Simulation summary

Within r2SCAN+D3(BJ), hexagonal Nb$_{3}$VSe$_{8}$ (#187) is found to have a ΔE$_{f}$ of -1.0 eV/atom.

Within OFR2, tetragonal LaOs$_{2}$Ga$_{2}$C (#123) is found to have a ΔE$_{f}$ of -0.4 eV/atom.

Ce2Pt4ZnAl3 (P-4m2) was studied in PET-OMat-S (machine-learned potential), where its ΔE$_{f}$ equals -1.0 eV/atom.

monoclinic Ba$_{2}$AlGeP (#11) was studied in r2SCAN, where its ΔE$_{f}$ equals -0.9 eV/atom.

Within r2SCAN, tetragonal Tl$_{2}$InBi$_{3}$ (#123) is found to have a ΔE$_{f}$ of 0.1 eV/atom.

Within PET-OMat-S (machine-learned potential), InGa2NAs2 (P3m1) is found to have a ΔE$_{f}$ of 0.0 eV/atom.

Within r2SCAN, rhombohedral ZnAsP (#160) is found to have a ΔE$_{f}$ of 0.2 eV/atom.

Within r2SCAN, MnFeCo3Ni3 (Cccm) (remark: doubtful: it includes the strain energy of another functional's geometry) is found to have a ΔE$_{f}$ of -0.1 eV/atom.

Within HSE06, orthorhombic AuLi$_{2}$ (#71) (remark: doubtful: it includes the strain energy of another functional's geometry) is found to have a ΔE$_{f}$ of -0.4 eV/atom.

LaZnSi (P-6m2) was studied in MACE-MPA-0 (machine-learned potential), where its ΔE$_{f}$ equals -0.7 eV/atom.

rhombohedral Pb$_{2}$CdSnSe$_{4}$ (#160) was studied in HSE06, where its ΔE$_{f}$ equals -0.5 eV/atom.

Within PBEsol+SOC, tetragonal TaAlGe (#107) is found to have a ΔE$_{f}$ of -0.1 eV/atom.

triclinic Au$_{3}$Te$_{6}$BrCl$_{2}$ (#1) was studied in PBEsol, where its ΔE$_{f}$ equals -0.3 eV/atom.

tetragonal CaCrO$_{2}$ (#123) was studied in LDA (remark: not the ground state; doubtful), where its ΔE$_{f}$ equals -2.6 eV/atom.

monoclinic Ge$_{6}$H$_{22}$N$_{2}$O$_{6}$P$_{2}$ (#14) was studied in optB86b-vdW (remark: doubtful: it includes the strain energy of another functional's geometry), where its ΔE$_{f}$ equals -0.5 eV/atom.

Ca2ScPd4Ge3 (P-4m2) was studied in LDA (remark: doubtful: it includes the strain energy of another functional's geometry), where its ΔE$_{f}$ equals -0.8 eV/atom.

Within LDA, cubic K$_{2}$RuI$_{6}$ (#225) (remark: doubtful: it includes the strain energy of another functional's geometry) is found to have a ΔE$_{f}$ of -0.9 eV/atom.

HfTiCo2B6 (C2/m) was studied in MACE-MPA-0 (machine-learned potential), where its ΔE$_{f}$ equals -0.7 eV/atom.

Within optB88-vdW, orthorhombic CaLu$_{3}$Se$_{4}$ (#65) is found to have a ΔE$_{f}$ of -1.7 eV/atom.

Au2HgSiSe3Te (Cm) was studied in PBEsol, where its ΔE$_{f}$ equals -0.1 eV/atom.

orthorhombic lead orthogermanate (Pb$_{2}$GeO$_{4}$) (#62) was studied in SCAN+rVV10 (remark: doubtful: it includes the strain energy of another functional's geometry), where its ΔE$_{f}$ equals -1.5 eV/atom.

rhombohedral LuNiPd$_{3}$In (#160) was studied in r2SCAN (remark: doubtful: it includes the strain energy of another functional's geometry), where its ΔE$_{f}$ equals -0.6 eV/atom.

cubic Ti$_{2}$MoRh (#221) was studied in vdW-DF-cx (remark: doubtful: it includes the strain energy of another functional's geometry), where its ΔE$_{f}$ equals -0.5 eV/atom.

trigonal Na$_{2}$BeGeP$_{2}$ (#156) was studied in PET-OMAD-S (machine-learned potential), where its ΔE$_{f}$ equals -0.4 eV/atom.